DFT results

* InGaSc2Al2N6 (space group Cm): PBEsol (remark: doubtful) hole eff. mass (directional harmonic avg.) 1.250 m0
* monoclinic SnGeSi2O8 (space group C2, no. 5): PBE (remark: doubtful) hole eff. mass (directional harmonic avg.) 3.863 m0
* orthorhombic AlBPN (space group Pmc21, no. 26): PBE+D3(BJ) hole eff. mass (directional harmonic avg.) 0.374 m0
* monoclinic K4Na4Si3GeAs8 (space group C2, no. 5): LDA (remark: doubtful) hole eff. mass (directional harmonic avg.) 1.090 m0